Relaxed structures from a DFT study of an N vacancy near the interface of Al2O3 on GaN(0001)

They can include metastable forms and reference structures, such as a clean host or a free molecule. Learned potentials proposed many of the starting structures, and made any amorphous part.

A reaction's end (Al52Ga75H5N74O79, charge +2), relaxed in r2SCAN:
285
Lattice="11.4785 0 0 -0.4415 11.47 0 -0.3313 -0.3754 23.6772" pbc="T T T"
N 0.788 10.081 0.037
N 8.729 2.452 0.111
N 2.516 4.002 0.075
N 10.944 4.785 0.113
N 7.851 5.496 0.059
N 6.522 0.164 0.22
N 0.332 1.681 0.179
N 4.74 6.262 0.171
N 6.957 8.55 0.158
N 3.897 9.361 0.186
N 1.676 7.059 0.251
N 10.037 7.823 0.302
N 9.151 10.878 0.276
Ga 7.33 3.73 0.615
Ga 5.145 1.478 0.656
Ga 2.154 2.191 0.685
Ga 10.478 3.005 0.731
Ga 4.296 4.466 0.736
Ga 6.538 6.751 0.746
Ga 2.538 10.623 0.73
Ga 8.286 0.708 0.803
Ga 1.217 5.24 0.78
Ga 9.573 5.997 0.778
Ga 3.472 7.573 0.805
Ga 0.338 8.354 0.824
Ga 5.657 9.821 0.814
Ga 10.964 11.331 0.779
Ga 8.678 9.078 0.875
N 5.18 1.44 2.661
N 2.104 2.2 2.668
N 10.492 2.963 2.706
N 7.371 3.72 2.665
N 4.293 4.491 2.71
N 1.216 5.262 2.737
N 6.519 6.785 2.746
N 2.536 10.619 2.705
N 10.952 11.372 2.732
N 8.274 0.659 2.751
N 9.601 6.003 2.777
N 3.43 7.561 2.752
N 0.346 8.324 2.768
N 8.721 9.084 2.808
N 5.644 9.848 2.761
Ga 8.701 2.442 3.213
Ga 7.82 5.489 3.228
Ga 6.492 0.178 3.344
Ga 3.424 0.931 3.33
Ga 0.353 1.689 3.341
Ga 5.608 3.211 3.318
Ga 2.536 3.972 3.347
Ga 4.74 6.269 3.348
Ga 10.95 4.736 3.365
Ga 1.668 7.043 3.382
Ga 10.057 7.806 3.379
Ga 6.955 8.574 3.395
Ga 3.861 9.355 3.36
Ga 0.795 10.108 3.391
Ga 9.187 10.876 3.372
H 9.189 3.533 4.942
N 6.543 0.203 5.303
N 3.443 0.936 5.296
N 0.372 1.675 5.312
N 8.746 2.657 5.262
N 5.629 3.249 5.285
N 2.521 3.983 5.313
N 10.917 4.728 5.344
N 4.768 6.287 5.306
N 1.668 7.041 5.336
N 10.053 7.795 5.338
N 6.98 8.567 5.342
N 3.876 9.361 5.316
N 0.787 10.098 5.34
N 9.196 10.898 5.33
Ga 4.283 4.509 5.931
Ga 8.286 0.608 5.984
Ga 5.194 1.456 5.955
Ga 2.137 2.192 5.982
Ga 7.31 3.876 5.978
Ga 1.238 5.274 5.998
Ga 9.657 6.041 6.014
Ga 6.517 6.795 5.963
Ga 3.435 7.579 5.957
Ga 0.359 8.322 5.996
Ga 8.75 9.092 5.981
Ga 5.633 9.867 5.959
Ga 2.552 10.63 5.977
Ga -0.508 11.373 6.005
Ga 10.675 2.941 6.095
N 8.307 0.701 7.893
N 5.183 1.462 7.89
N 2.102 2.203 7.936
N 7.413 3.772 7.894
N 4.308 4.519 7.866
N 9.603 6.027 7.927
N 6.551 6.816 7.888
N 3.432 7.581 7.896
N 0.35 8.315 7.939
N 8.771 9.107 7.919
N 5.644 9.893 7.895
N 2.54 10.634 7.919
N -0.064 -0.09 7.951
N 10.54 2.955 7.986
N 1.215 5.266 7.958
Ga 5.623 3.245 8.517
Ga 4.764 6.304 8.499
Ga 6.986 8.633 8.525
Ga 3.87 9.372 8.547
Ga 6.513 0.214 8.561
Ga 3.43 0.934 8.595
Ga 8.739 2.476 8.551
Ga 2.571 3.981 8.56
Ga 10.918 4.765 8.621
Ga 7.842 5.547 8.599
Ga 1.684 7.064 8.59
Ga 10.073 7.811 8.606
Ga 0.803 10.085 8.628
Ga 9.211 10.891 8.594
Ga 0.377 1.655 8.678
N 5.64 3.264 10.427
N 4.789 6.328 10.41
N 6.995 8.672 10.444
N 6.501 0.256 10.493
N 3.407 0.933 10.539
N 8.744 2.466 10.472
N 2.606 3.981 10.51
N 7.821 5.544 10.534
N 10.074 7.762 10.544
N 3.861 9.384 10.477
N 9.222 10.897 10.526
N 0.356 1.641 10.647
N 10.881 4.755 10.569
N 1.704 7.038 10.56
N 0.807 10.026 10.582
Ga 1.236 5.226 11.024
Ga 7.396 3.729 11.067
Ga 4.383 4.565 11.081
Ga 6.513 6.88 11.089
Ga 3.497 7.598 11.095
Ga 8.776 9.12 11.108
Ga 5.639 9.931 11.069
Ga 8.286 0.681 11.185
Ga 5.158 1.526 11.17
Ga 2.138 2.219 11.232
Ga 10.479 2.935 11.162
Ga 2.545 10.619 11.22
Ga 9.542 6.033 11.302
Ga 0.347 8.245 11.271
Ga -0.504 11.275 11.321
H 8.321 0.631 12.715
O 1.105 5.043 12.844
O 6.595 7.404 12.839
O 4.811 1.936 12.933
O 7.322 3.375 12.877
O 4.783 4.787 12.913
O 3.893 7.516 12.887
O 9.082 8.973 12.927
O 5.342 10.012 12.876
O 1.836 2.47 13.058
O 10.392 3.015 13.083
O 9.037 6.139 13.139
O -0.244 10.72 13.103
O 2.56 10.845 13.092
O 0.229 7.861 13.163
Al 8.15 7.686 13.682
Al 5.603 3.31 13.75
Al 0.502 3.61 13.806
Al 5.303 8.398 13.816
Al 8.724 2.908 13.9
Al 4.037 6.076 13.921
Al 4.17 10.912 13.94
Al 0.845 6.393 13.952
Al 10.575 9.214 14.088
Al 1.138 11.149 14.324
Al 2.826 2.412 14.552
O 8.655 1.333 14.753
O -0.286 5.237 14.827
O 2.439 6.205 14.761
Al 9.344 5.74 14.922
O 6.969 8.634 14.86
O 5.535 0.484 15.014
O 4.117 3.602 14.989
O 4.254 9.434 14.97
O 5.09 6.869 15.062
O 9.648 7.63 15.103
O 3.042 0.749 15.218
O 0.42 0.791 15.195
O 6.657 2.985 15.223
O 8.981 4.024 15.193
O 0.711 9.626 15.234
O 9.443 10.254 15.227
Al 10.145 0.511 15.383
O 1.349 3.16 15.373
Al 7.025 1.181 15.597
O 7.536 5.954 15.654
Al 7.959 9.654 15.955
Al 6.505 7.328 16.133
Al 7.459 4.232 16.288
Al 4.5 0.849 16.5
Al 2.431 6.506 16.508
Al -0.146 5.081 16.634
O 7.252 11.107 16.57
Al 0.616 1.992 16.651
Al 4.335 3.972 16.719
Al 4.076 9.172 16.66
O 10.318 1.465 16.851
O 0.747 6.532 16.874
O 2.598 8.227 16.851
Al 0.976 9.088 16.89
O 9.739 5.831 16.97
Al 9.618 7.616 17.023
O 7.97 8.281 17.092
O 6.141 1.456 17.211
O 3.801 2.376 17.268
O 5.912 4.538 17.356
O 3.218 5.218 17.419
O 5.328 8.065 17.354
O 10.764 8.906 17.439
O 0.004 3.581 17.526
O 3.975 10.764 17.464
O 8.491 3.831 17.78
Al 9.531 2.462 18.041
Al 7.129 0.378 18.087
O 1.511 1.414 18.139
O 1.552 9.857 18.477
Al 9.054 5.368 18.7
O 8.477 1.191 18.777
Al 3.262 2.315 18.947
O 9.691 7.223 19.015
Al 5.065 7.68 19.063
Al 10.266 9.312 19.114
Al 1.525 -0.022 19.209
Al 5.878 4.64 19.175
O 5.897 10.798 19.259
O -0.637 11.03 19.303
Al 0.3 3.469 19.39
O 2.126 3.682 19.372
Al 2.916 5.326 19.372
O 4.639 6.014 19.431
O 3.742 8.815 19.442
O 8.679 10.126 19.385
Al 4.084 10.656 19.36
O 10.546 2.204 19.509
O 10.684 4.955 19.496
O 1.657 6.645 19.456
O 3.385 0.606 19.609
Al 1.936 8.448 19.649
Al 9.855 0.505 19.682
O 4.796 3.274 19.661
O 7.517 5.212 19.705
Al -0.205 6.674 19.827
O 6.492 8.092 19.944
Al 7.102 9.688 19.867
O 0.105 8.513 20.086
O 1.569 -0.283 21.143
O 0.523 3.606 21.323
O 3.028 5.144 21.31
O 3.974 10.626 21.334
O 9.32 0.631 21.422
O 6.715 2.08 21.357
Al 5.219 2.938 21.519
O 2.031 8.642 21.477
O 3.401 2.286 21.562
O 8.941 3.857 21.588
O 5.795 4.765 21.55
Al 7.587 5.13 21.619
O 10.788 6.328 21.576
O 7.227 9.756 21.644
Al 3.158 0.458 21.663
O 8.012 6.912 21.739
Al 2.226 3.64 21.849
O 4.826 7.64 21.757
O 10.021 9.254 21.756
Al 0.468 9.584 21.755
Al 8.338 2.128 21.882
Al 10.596 4.523 21.882
Al 6.623 8.066 21.878
Al 4.468 5.895 21.972
Al 3.658 9.002 21.998
Al 9.621 7.524 22.144
Al 8.758 10.47 22.125
H -0.013 1.282 22.834
H 6.212 -0.246 22.875
H 1.341 6.714 22.907
N 3.082 0.507 23.651
N 5.241 2.859 23.654

A reaction's end (Al52Ga75H5N74O79, charge +2), relaxed in r2SCAN:
285
Lattice="11.4785 0 0 -0.4415 11.47 0 -0.3313 -0.3754 23.6772" pbc="T T T"
N 0.788 10.083 0.037
N 8.731 2.455 0.109
N 2.523 4.001 0.066
N 10.944 4.785 0.121
N 7.842 5.492 0.098
N 6.532 0.171 0.228
N 0.334 1.681 0.177
N 4.738 6.265 0.173
N 1.679 7.064 0.242
N 6.955 8.553 0.158
N 3.899 9.366 0.184
N 10.03 7.812 0.333
N 9.147 10.888 0.283
Ga 7.336 3.716 0.649
Ga 5.148 1.476 0.66
Ga 2.157 2.191 0.683
Ga 10.472 2.991 0.737
Ga 4.304 4.465 0.736
Ga 9.566 5.987 0.701
Ga 2.541 10.627 0.732
Ga 8.29 0.728 0.84
Ga 1.234 5.244 0.763
Ga 6.53 6.761 0.757
Ga 3.474 7.58 0.806
Ga 0.348 8.359 0.822
Ga 5.657 9.832 0.817
Ga 10.962 11.332 0.783
Ga 8.665 9.096 0.879
N 5.178 1.434 2.659
N 2.11 2.202 2.663
N 10.503 2.95 2.7
N 7.379 3.705 2.683
N 4.31 4.492 2.708
N 1.253 5.27 2.718
N 6.492 6.811 2.742
N 3.421 7.573 2.75
N 2.54 10.625 2.703
N 10.95 11.368 2.732
N 8.28 0.703 2.773
N 0.361 8.34 2.763
N 8.706 9.117 2.806
N 5.644 9.859 2.76
N 9.583 6.027 2.895
Ga 3.428 0.933 3.338
Ga 5.61 3.192 3.327
Ga 2.566 3.964 3.35
Ga 7.67 5.461 3.321
Ga 6.502 0.187 3.364
Ga 0.366 1.674 3.353
Ga 8.73 2.479 3.367
Ga 11.063 4.642 3.361
Ga 4.717 6.279 3.353
Ga 1.671 7.052 3.394
Ga 10.079 7.929 3.387
Ga 6.946 8.592 3.409
Ga 3.864 9.365 3.368
Ga 0.807 10.128 3.399
Ga 9.174 10.913 3.397
H 9.584 5.893 3.916
N 6.522 0.18 5.313
N 3.426 0.943 5.297
N 0.345 1.699 5.309
N 8.741 2.499 5.318
N 5.646 3.235 5.286
N 2.534 3.985 5.308
N 10.932 4.756 5.318
N 4.766 6.285 5.305
N 1.666 7.043 5.339
N 10.057 7.811 5.338
N 6.978 8.572 5.345
N 3.869 9.358 5.319
N 0.783 10.11 5.342
N 9.184 10.893 5.343
Ga 7.398 3.742 5.943
Ga 4.307 4.497 5.933
Ga 11.393 -0.078 6.003
Ga 8.283 0.687 5.971
Ga 5.187 1.441 5.956
Ga 2.105 2.199 5.98
Ga 10.513 2.957 5.993
Ga 1.246 5.266 6.003
Ga 6.515 6.802 5.952
Ga 3.433 7.579 5.962
Ga 0.367 8.336 6.005
Ga 8.743 9.112 5.993
Ga 5.629 9.873 5.968
Ga 2.548 10.636 5.981
Ga 9.703 6.06 6.062
N -0.07 -0.092 7.949
N 8.297 0.679 7.911
N 5.181 1.455 7.891
N 2.099 2.203 7.932
N 10.525 2.958 7.937
N 7.422 3.762 7.873
N 4.313 4.513 7.864
N 9.612 6.025 7.944
N 6.556 6.806 7.874
N 3.432 7.575 7.899
N 0.351 8.316 7.944
N 8.771 9.097 7.927
N 5.639 9.881 7.903
N 2.538 10.632 7.921
N 1.218 5.263 7.957
Ga 8.745 2.457 8.544
Ga 5.633 3.238 8.504
Ga 4.768 6.298 8.493
Ga 6.985 8.625 8.525
Ga 6.516 0.206 8.563
Ga 3.426 0.935 8.592
Ga 0.357 1.669 8.644
Ga 2.574 3.976 8.555
Ga 10.922 4.736 8.61
Ga 7.839 5.53 8.586
Ga 1.684 7.06 8.592
Ga 10.075 7.816 8.618
Ga 3.867 9.368 8.55
Ga 0.798 10.092 8.628
Ga 9.2 10.892 8.593
N 5.643 3.259 10.419
N 4.792 6.325 10.405
N 6.995 8.665 10.446
N 6.495 0.252 10.5
N 3.404 0.93 10.538
N 8.745 2.461 10.47
N 2.608 3.979 10.505
N 7.822 5.537 10.525
N 3.859 9.38 10.481
N 9.222 10.892 10.531
N 0.351 1.641 10.628
N 10.883 4.748 10.562
N 1.705 7.034 10.562
N 10.076 7.759 10.551
N 0.806 10.024 10.583
Ga 1.236 5.221 11.018
Ga 7.398 3.721 11.061
Ga 4.387 4.56 11.073
Ga 6.516 6.873 11.086
Ga 3.499 7.593 11.093
Ga 8.776 9.118 11.11
Ga 5.638 9.926 11.066
Ga 8.284 0.677 11.182
Ga 5.154 1.524 11.168
Ga 2.131 2.216 11.216
Ga 10.479 2.929 11.156
Ga 2.544 10.617 11.219
Ga 9.543 6.025 11.292
Ga 0.349 8.244 11.271
Ga -0.505 11.277 11.314
H 8.322 0.636 12.714
O 1.105 5.039 12.84
O 6.598 7.393 12.84
O 4.801 1.941 12.933
O 7.323 3.372 12.874
O 4.787 4.784 12.907
O 3.897 7.51 12.887
O 9.084 8.972 12.931
O 5.348 10.002 12.877
O 1.833 2.462 13.047
O 10.394 3.01 13.081
O 9.041 6.134 13.134
O -0.241 10.723 13.104
O 2.564 10.841 13.095
O 0.232 7.861 13.165
Al 5.606 3.31 13.743
Al 8.154 7.68 13.678
Al 0.506 3.603 13.797
Al 5.307 8.39 13.813
Al 8.727 2.902 13.894
Al 4.042 6.068 13.916
Al 0.848 6.39 13.947
Al 4.176 10.9 13.936
Al 10.58 9.215 14.084
Al 1.141 11.146 14.325
Al 2.834 2.408 14.533
O 8.656 1.33 14.756
O -0.283 5.237 14.826
O 2.442 6.2 14.756
Al 9.348 5.734 14.914
O 6.972 8.626 14.86
O 5.535 0.479 15.01
O 4.116 3.605 14.985
O 4.26 9.427 14.97
O 5.09 6.86 15.066
O 9.648 7.623 15.104
O 0.425 0.786 15.203
O 3.043 0.752 15.221
O 6.654 2.982 15.221
O 8.98 4.02 15.189
O 0.714 9.62 15.235
O 9.448 10.253 15.231
Al 10.15 0.512 15.385
O 1.355 3.158 15.364
Al 7.025 1.178 15.592
O 7.542 5.951 15.66
Al 7.962 9.649 15.95
Al 6.507 7.324 16.132
Al 7.46 4.228 16.281
Al 4.498 0.848 16.496
Al 2.44 6.509 16.499
Al 0.624 2 16.648
Al -0.132 5.09 16.628
O 7.249 11.099 16.566
Al 4.329 3.971 16.713
Al 4.083 9.172 16.66
O 10.323 1.484 16.845
O 0.752 6.551 16.859
O 2.609 8.226 16.854
Al 0.977 9.069 16.886
O 9.75 5.826 16.979
Al 9.618 7.611 17.017
O 7.973 8.281 17.095
O 6.142 1.453 17.208
O 3.803 2.377 17.272
O 5.909 4.536 17.348
O 3.212 5.216 17.42
O 5.334 8.064 17.356
O 10.764 8.897 17.44
O 0.03 3.6 17.531
O 3.977 10.763 17.465
O 8.489 3.83 17.78
Al 9.518 2.454 18.041
Al 7.125 0.368 18.08
O 1.509 1.423 18.147
O 1.548 9.85 18.476
Al 9.059 5.365 18.699
O 8.475 1.177 18.772
Al 3.269 2.315 18.951
O 9.69 7.212 19.023
Al 5.068 7.679 19.064
Al 10.27 9.316 19.108
Al 1.528 -0.022 19.205
Al 5.876 4.637 19.161
O 5.9 10.789 19.258
O -0.636 11.033 19.299
Al 0.304 3.461 19.386
O 2.132 3.681 19.39
Al 2.915 5.329 19.372
O 4.641 6.011 19.429
O 3.743 8.811 19.445
O 8.685 10.12 19.394
Al 4.085 10.653 19.359
O 10.538 2.206 19.506
O 10.677 4.945 19.531
O 1.648 6.644 19.458
O 3.387 0.604 19.607
Al 9.854 0.502 19.684
O 4.802 3.276 19.665
O 7.513 5.21 19.701
Al 1.934 8.448 19.651
Al -0.21 6.676 19.838
O 6.496 8.085 19.949
Al 7.106 9.682 19.868
O 0.098 8.517 20.096
O 1.57 -0.283 21.142
O 0.524 3.593 21.33
O 3.029 5.149 21.311
O 3.976 10.625 21.332
O 9.32 0.632 21.423
O 6.719 2.08 21.351
Al 5.226 2.938 21.525
O 2.03 8.641 21.477
O 3.411 2.284 21.561
O 8.936 3.863 21.598
O 5.799 4.767 21.568
Al 7.583 5.127 21.597
O 10.788 6.335 21.593
O 7.227 9.754 21.645
Al 3.161 0.456 21.662
Al 2.232 3.637 21.838
O 8.013 6.903 21.755
O 4.826 7.64 21.758
O 10.015 9.252 21.78
Al 0.469 9.586 21.757
Al 8.336 2.126 21.888
Al 10.597 4.522 21.859
Al 6.62 8.065 21.882
Al 4.467 5.897 21.977
Al 3.658 9.003 21.997
Al 8.752 10.475 22.134
Al 9.618 7.529 22.157
H -0.011 1.281 22.832
H 6.235 -0.235 22.883
H 1.348 6.727 22.899
N 3.084 0.508 23.648
N 5.251 2.858 23.659

A reaction's end (Al52Ga75H5N74O79, charge +2), relaxed in r2SCAN:
285
Lattice="11.4785 0 0 -0.4415 11.47 0 -0.3313 -0.3754 23.6772" pbc="T T T"
N 0.792 10.086 0.036
N 8.738 2.455 0.113
N 2.52 4.001 0.067
N 10.948 4.786 0.115
N 7.859 5.49 0.105
N 6.538 0.169 0.229
N 0.332 1.686 0.18
N 4.744 6.261 0.19
N 1.677 7.06 0.241
N 6.96 8.539 0.189
N 3.902 9.368 0.181
N 10.041 7.828 0.299
N 9.153 10.887 0.28
Ga 5.152 1.476 0.663
Ga 2.154 2.189 0.683
Ga 7.348 3.715 0.656
Ga 4.298 4.445 0.726
Ga 6.544 6.736 0.674
Ga 2.539 10.63 0.733
Ga 8.3 0.726 0.84
Ga 10.477 3.006 0.754
Ga 1.223 5.239 0.779
Ga 9.592 6.004 0.791
Ga 3.463 7.588 0.79
Ga 0.341 8.362 0.822
Ga 5.657 9.835 0.815
Ga 10.967 11.337 0.783
Ga 8.697 9.09 0.877
N 5.184 1.445 2.663
N 2.11 2.193 2.662
N 10.508 2.971 2.714
N 7.4 3.701 2.69
N 4.291 4.462 2.698
N 1.236 5.264 2.732
N 3.408 7.582 2.736
N 2.543 10.622 2.705
N 10.962 11.378 2.731
N 8.29 0.684 2.773
N 9.644 6.016 2.77
N 0.347 8.337 2.764
N 8.747 9.107 2.804
N 5.641 9.87 2.758
N 6.558 6.784 2.878
Ga 3.43 0.934 3.339
Ga 5.631 3.205 3.333
Ga 7.948 5.4 3.329
Ga 4.584 6.223 3.329
Ga 6.506 0.205 3.366
Ga 0.36 1.692 3.353
Ga 8.75 2.457 3.367
Ga 2.526 3.951 3.354
Ga 10.974 4.731 3.383
Ga 1.643 7.05 3.389
Ga 10.068 7.818 3.394
Ga 6.997 8.698 3.409
Ga 3.863 9.369 3.374
Ga 0.8 10.118 3.398
Ga 9.202 10.904 3.397
H 6.409 6.705 3.893
N 6.526 0.183 5.314
N 3.432 0.942 5.299
N 0.352 1.694 5.312
N 8.747 2.487 5.321
N 5.657 3.243 5.288
N 2.54 3.986 5.312
N 10.938 4.747 5.336
N 4.778 6.288 5.285
N 1.669 7.04 5.335
N 10.052 7.801 5.34
N 6.978 8.58 5.346
N 3.872 9.357 5.32
N 0.784 10.104 5.342
N 9.188 10.888 5.344
Ga 7.415 3.738 5.946
Ga 4.311 4.492 5.937
Ga -0.08 -0.081 6.002
Ga 8.29 0.682 5.974
Ga 5.19 1.445 5.957
Ga 2.107 2.198 5.982
Ga 10.522 2.956 5.991
Ga 1.235 5.262 6.001
Ga 9.652 6.03 5.986
Ga 6.5 6.838 6.028
Ga 3.425 7.582 5.963
Ga 0.356 8.326 6
Ga 8.759 9.107 5.996
Ga 5.625 9.884 5.976
Ga 2.544 10.636 5.981
N -0.069 -0.093 7.949
N 8.297 0.676 7.914
N 5.181 1.457 7.892
N 2.1 2.202 7.934
N 10.525 2.954 7.938
N 7.421 3.761 7.877
N 4.314 4.517 7.865
N 9.6 6.021 7.907
N 6.547 6.813 7.914
N 3.432 7.575 7.897
N 0.349 8.313 7.94
N 8.769 9.097 7.929
N 5.637 9.884 7.908
N 2.537 10.63 7.921
N 1.218 5.263 7.957
Ga 8.748 2.456 8.545
Ga 5.634 3.239 8.507
Ga 4.754 6.296 8.513
Ga 6.988 8.64 8.542
Ga 6.516 0.211 8.568
Ga 3.426 0.934 8.592
Ga 0.356 1.668 8.643
Ga 2.571 3.976 8.554
Ga 10.912 4.743 8.591
Ga 7.851 5.526 8.589
Ga 1.679 7.059 8.59
Ga 10.071 7.799 8.601
Ga 3.865 9.369 8.554
Ga 0.795 10.088 8.626
Ga 9.203 10.891 8.594
N 5.64 3.26 10.422
N 4.786 6.324 10.417
N 6.493 0.254 10.504
N 3.403 0.929 10.538
N 8.743 2.461 10.471
N 2.606 3.979 10.505
N 7.819 5.537 10.527
N 10.072 7.755 10.54
N 6.993 8.669 10.457
N 3.857 9.379 10.483
N 9.221 10.892 10.531
N 0.349 1.64 10.627
N 10.879 4.75 10.551
N 1.703 7.034 10.56
N 0.804 10.023 10.581
Ga 1.23 5.22 11.012
Ga 7.396 3.721 11.062
Ga 4.382 4.557 11.079
Ga 6.513 6.872 11.089
Ga 3.492 7.594 11.1
Ga 8.779 9.116 11.108
Ga 5.635 9.929 11.073
Ga 8.284 0.677 11.184
Ga 5.151 1.525 11.172
Ga 2.128 2.215 11.214
Ga 10.479 2.932 11.15
Ga 2.541 10.617 11.218
Ga 9.543 6.025 11.291
Ga 0.344 8.242 11.265
Ga -0.506 11.276 11.313
H 8.322 0.635 12.716
O 1.103 5.038 12.836
O 6.592 7.392 12.843
O 4.793 1.945 12.938
O 7.322 3.369 12.875
O 4.787 4.786 12.911
O 3.89 7.512 12.893
O 9.083 8.968 12.928
O 5.341 10.005 12.881
O 1.834 2.461 13.045
O 10.396 3.011 13.078
O 9.039 6.135 13.133
O -0.243 10.719 13.102
O 2.56 10.84 13.093
O 0.23 7.859 13.161
Al 5.607 3.312 13.746
Al 8.15 7.679 13.677
Al 0.509 3.601 13.795
Al 5.302 8.392 13.816
Al 8.731 2.902 13.891
Al 4.038 6.069 13.921
Al 0.846 6.388 13.943
Al 4.169 10.905 13.942
Al 10.577 9.211 14.082
Al 1.138 11.142 14.32
Al 2.841 2.405 14.527
O 8.659 1.332 14.756
O -0.282 5.237 14.827
O 2.437 6.199 14.76
Al 9.348 5.736 14.912
O 6.969 8.628 14.86
O 5.539 0.479 15.011
O 4.116 3.607 14.984
O 4.254 9.429 14.973
O 5.087 6.862 15.069
O 9.649 7.625 15.102
O 3.05 0.747 15.216
O 0.426 0.784 15.198
O 6.654 2.982 15.224
O 8.981 4.02 15.186
O 0.714 9.619 15.234
O 9.447 10.251 15.229
Al 10.151 0.508 15.383
O 1.359 3.153 15.361
Al 7.027 1.179 15.593
O 7.54 5.952 15.654
Al 7.96 9.65 15.949
Al 6.506 7.324 16.131
Al 7.463 4.229 16.279
Al 4.503 0.848 16.496
Al 2.434 6.506 16.504
Al 0.627 1.994 16.644
Al -0.14 5.086 16.631
O 7.252 11.101 16.567
Al 4.332 3.971 16.712
Al 4.079 9.171 16.662
O 10.326 1.471 16.847
O 0.749 6.539 16.875
O 2.604 8.224 16.858
Al 0.977 9.078 16.889
O 9.743 5.83 16.972
Al 9.619 7.615 17.015
O 7.972 8.28 17.092
O 6.144 1.453 17.21
O 3.807 2.377 17.269
O 5.911 4.539 17.347
O 3.218 5.218 17.423
O 5.333 8.064 17.357
O 10.764 8.902 17.441
O 0.023 3.587 17.523
O 3.979 10.763 17.467
O 8.491 3.829 17.777
Al 9.528 2.457 18.037
Al 7.13 0.371 18.082
O 1.516 1.418 18.142
O 1.554 9.854 18.478
Al 9.059 5.367 18.693
O 8.479 1.183 18.771
Al 3.263 2.313 18.945
O 9.688 7.221 19.021
Al 5.069 7.68 19.063
Al 10.266 9.309 19.115
Al 1.527 -0.022 19.207
Al 5.879 4.637 19.157
O 5.901 10.796 19.262
O -0.636 11.029 19.302
Al 0.301 3.469 19.386
O 2.132 3.681 19.384
Al 2.918 5.327 19.37
O 4.644 6.013 19.438
O 8.681 10.123 19.395
Al 4.086 10.658 19.359
O 10.544 2.206 19.505
O 10.685 4.954 19.494
O 1.659 6.644 19.46
O 3.747 8.812 19.453
O 3.39 0.608 19.611
Al 1.937 8.448 19.65
Al 9.856 0.504 19.683
O 4.803 3.28 19.666
O 7.514 5.209 19.699
Al -0.205 6.672 19.827
Al 7.103 9.689 19.875
O 6.492 8.092 19.953
O 0.106 8.513 20.09
O 1.574 -0.282 21.142
O 0.522 3.603 21.322
O 3.029 5.148 21.317
O 3.98 10.629 21.334
O 9.32 0.632 21.421
O 6.722 2.082 21.353
Al 5.228 2.937 21.522
O 2.033 8.642 21.478
O 3.412 2.288 21.566
O 8.939 3.864 21.596
O 5.802 4.769 21.575
Al 7.59 5.125 21.596
O 10.787 6.326 21.576
Al 3.163 0.46 21.663
O 7.228 9.749 21.658
Al 2.227 3.637 21.84
O 8.008 6.903 21.753
O 4.831 7.638 21.773
O 10.019 9.255 21.759
Al 0.47 9.587 21.756
Al 8.34 2.128 21.892
Al 10.598 4.521 21.889
Al 6.625 8.063 21.878
Al 4.467 5.894 21.971
Al 3.66 9.007 21.992
Al 9.623 7.524 22.142
Al 8.76 10.475 22.132
H -0.02 1.292 22.835
H 6.238 -0.232 22.884
H 1.333 6.714 22.898
N 3.089 0.51 23.65
N 5.26 2.856 23.663
